First-principles data

A neutral S vacancy defect (VS) in monoclinic ZrSSe [P2/m] (24-atom simulation cell, with respect to the elemental phases) was studied in DFT-LDA (remark: doubtful: it includes the strain energy of another functional's geometry), where its formation enthalpy equals 3.20 eV.
Ge on the P site (GeP) in trigonal In2PSb [P3m1] (1 out of 9) was studied in rev-vdW-DF2, where its average DOS within approximately ±0.4 eV of the Fermi level equals 0.146 states/eV per atom.
Zn on the Al site (ZnAl) (site 1 of 2) in monoclinic In3AlAs4 [Pm] (1 out of 4) was studied in DFT (PBEsol), where its calculated energy gap between occupied and unoccupied states equals 0.000 eV.
Within r2SCAN+D3(BJ), a sheet of rhombohedral LuHCl [R-3m] (3 ML) is found to have a cleavage energy Ecl of 0.27 J/m².
P on the Se site (PSe) (site 1 of 4) in monoclinic TiSn2S2Se4 [Cm] (1 out of 12) was studied in PET-OMat-S+D3(BJ) (machine-learned potential), where its substitutional energy equals 1.56 eV.
AuCu2SiS4 [I-42m] was studied in hybrid DFT (HSE06), where its average DOS within approximately ±0.2 eV of the Fermi level equals 0.491 states/eV per atom.
Within PET-OMat-S (machine-learned potential), Mg on the Ge site (MgGe) in tetragonal Cu2CdGeSe4 (1 out of 5) is found to have a substitutional energy of -1.17 eV.
A neutral Nb-on-Co antisite (next to 6 Co, 2 Nb, 2 Ni and 2 Ta) in TaNbCo5Ni [P4/mmm] (32-atom cell, from the pure elements) was studied in r2SCAN+rVV10 (remark: doubtful: it includes the strain energy of another functional's geometry), where its formation enthalpy equals 0.66 eV.
Within DFT (PBEsol), the (110) surface of MnPd2Sn [Fm-3m] (4.5 Å film) is found to have a magnetic moment of 1.12 μB per atom.
Within DFT-LDA, Bi on the Sb site (BiSb) (9-fold site) in tetragonal Ti2SiSb3 [P-4m2] (1 out of 12) (remark: doubtful: it includes the strain energy of another functional's geometry) is found to have a substitutional energy of 0.45 eV.
A neutral Se vacancy defect (VSe) (site 4 of 5) in orthorhombic Cd5ZnSe5Te [Pmm2] (calculated in a cell of 24 atoms) was studied in hybrid DFT (HSE06), where its average outward breathing displacement of the defect's nearest neighbours equals -0.226 Å and its largest displacement of a host atom equals 0.938 Å.
Within DFT (PBEsol), Sr4PBr5 [C2/m] is found to have an E_f of -2.04 eV per atom.
A neutral Zr vacancy defect (VZr) in tetragonal MgZrGa6 [P4/mmm] (calculated in a cell of 32 atoms) was studied in DFT (r2SCAN), where its average DOS within approximately ±0.4 eV of the Fermi level equals 0.358 states/eV per atom.
Within DFT (r2SCAN), tetragonal FeGa4Al [I4/mcm] is found to have a calculated VBM–CBM gap of 0.00 eV.
A neutral Pt-on-Fe antisite (PtFe) in tetragonal Fe2CoPt9 [P4/mmm] (48-atom simulation cell, with respect to the elemental phases) was studied in DFT (r2SCAN) (remark: not the ground state), where its formation enthalpy equals 1.11 eV.
Within DD-r2SCANH, Ge on the Ga site (Ge_Ga) in orthorhombic GaVO4 [Cmcm] (1 out of 6) is found to have a calculated largest spacing between adjacent energy levels near the Fermi level of 3.772 eV, a calculated energy gap between occupied and unoccupied states of 0.000 eV, a cell spin magnetic moment of 1 μB and a maximum local spin moment of 0.389 μB.
S on the Se site (SSe) (6-fold site) in trigonal Nb6SnSe8 [P-3] (1 out of 16) was studied in BEEF-vdW (remark: doubtful: the average over energy may be far from the value at the Fermi level itself, and can even change the other way), where its average DOS within approximately ±0.4 eV of the Fermi level equals 0.380 states/eV per atom.
NiAu2Sn4 [C2/m] was studied in DFT (PBEsol), where its mean atomic volume equals 21.4 Å^3/atom.
Within WC, the (110) face of cubic SrCaSn [F-43m] (16.3 Å thin film) (remark: doubtful: it includes the strain energy of another functional's geometry) is found to have an E_surf of 0.59 J/m².
Within hybrid DFT (HSE06), vanadium on the Ge site (6-fold site) in orthorhombic CaGe2O5 [Pbam] (1 out of 8) (remark: doubtful: it includes the strain energy of another functional's geometry) is found to have a substitutional energy of -2.87 eV.
A neutral Mo-on-Ti antisite (MoTi) (10-fold site) in orthorhombic Ti3WMo2B4 [Amm2] (30-atom simulation cell, with respect to the elemental phases) was studied in DFT (PBEsol), where its formation enthalpy equals 0.12 eV.
Within DFT (r2SCAN), Cl on the O site (ClO) in trigonal Ag5Pb2O6 [P-31m] (1 out of 12) is found to have an average DOS within approximately ±0.4 eV of the Fermi level of 0.082 states/eV per atom.
Within hybrid DFT (HSE06), a neutral H interstitial in Zr5TaSi4 [P4/m] (30-atom cell, from the pure elements) (remark: doubtful: it includes the strain energy of another functional's geometry) is found to have a formation enthalpy of -1.04 eV.
Within r2SCAN+D3(BJ)-ATM+SOC, the (11-20) face of rhombohedral Ta2AlC [R3m] (6.1 Å thin film) is found to have an E_vac − EF of 3.78 eV.
Within r2SCAN+D4, a neutral Te vacancy defect (VTe) (site 1 of 3) in a sheet of Sb4Se3Te3 (calculated in a cell of 20 atoms) is found to have a calculated largest spacing between adjacent energy levels near the Fermi level of 0.578 eV and a calculated energy gap between occupied and unoccupied states of 0.578 eV.
The (010) surface of IrSn4 [Ccce] (11.5 Å film) was studied in vdW-DF-cx, where its E_vac − EF equals 4.28 eV.
Within DFT-LDA, tetragonal AlNbO4 [I4_1md] is found to have a ⟨ε∞⟩ of 5.336, a static refractive index n(0) averaged over directions of 2.310 and a birefringence Δn (ne − no) of -0.006.
A neutral Pt vacancy defect (VPt) (4-fold site) in tetragonal Y2MnPt3Si4 [P-4m2] (calculated in a cell of 30 atoms) was studied in r2SCAN+rVV10, where its average DOS within approximately ±0.4 eV of the Fermi level equals 0.389 states/eV per atom, its near-EF spin polarization equals 1.04 %, its cell spin magnetic moment equals 9.829 μB and its maximum local spin moment equals 3.394 μB.
tetragonal Sc2Ti2Sn2O [I4/mmm] was studied in MACE-MPA-0 (machine-learned potential), where its VRH shear modulus G equals 48.87 GPa, its aggregate Young's modulus Y (VRH) equals 125.0 GPa, its elastic stiffness coefficient c11 equals 150.2 GPa, its elastic stiffness coefficient c12 equals 72.43 GPa, its elastic stiffness coefficient c13 equals 53.99 GPa and its elastic stiffness coefficient c33 equals 188.8 GPa.
Within rev-vdW-DF2, the (101) surface of Cs2TcBr4I2 [I4/mmm] (12.4 Å film) is found to have an average DOS within approximately ±0.2 eV of the Fermi level of 1.515 states/eV per atom.
A neutral Li interstitial in BiCrF6 [R-3] (32-atom cell) was studied in DFT (r2SCAN), where its cell spin magnetic moment equals 13 μB and its maximum local spin moment equals 2.731 μB.
The (101) face of tetragonal RbSrCl2Br [P4/mbm] (4.7 Å thin film) was studied in DFT-LDA, where its E_vac − E_VBM equals 7.02 eV.